Pd6CuAs [I4/mmm], (100) surface, 4.0 Å film; DFT-PBEsol; electron work function: 4.98 eV
chalcopyrite CdSiSb2(110) slab, 6.7 Å thick layer; DFT-HSE06; average nearest-neighbor distance ⟨dNN⟩: 2.608 Å; height difference between the highest and lowest nuclei in the film: 5.424 Å; shortest interatomic distance d_min: 2.475 Å
Ir8Ru2Fe [#8]; DFT-HSE06 (remark: not the ground state; doubtful: it includes the strain energy of another functional's geometry); formation enthalpy: -0.06 eV per atom
ScSb3Se6 [#1]; HSE06+D3(BJ); calculated widest gap in the density of states around EF: 0.601 eV; calculated electronic gap between occupied and empty levels: 0.601 eV
CuPt3(110) slab [#123], 3.9 Å thick layer; DFT-r2SCAN; calculated bandgap: 0.00 eV
TaMo10 [C2/m], neutral Mo vacancy (site 4 of 5), 33-atom cell; DFT-PBEsol; electronic DOS in a window of about ±0.4 eV centered on the Fermi energy: 0.643 states/eV per atom
FeRh4ZnIn2 [P4/mmm]; DFT-r2SCAN; unit-cell parameter a: 4.386 Å; length of lattice vector c: 6.198 Å
Mo2S2SeTe, substitutional As impurity at the S site (site 2 of 2) in a sheet, 8.33% As-doped; DFT-r2SCAN; distance between the outermost atomic planes: 3.641 Å; mean distance between the dopant and its 3 nearest neighbours: 2.514 Å; per-atom area change ΔA/A0: 1.048 %